Calculated properties

| Compound | Space group | Functional | Electronic density of states near the Fermi level (within about 0.4 eV) [states/eV per atom] |
|---|---|---|---|
| Y₈P₃S₄ | C2/m | vdW-DF3-opt1 | 0.373 |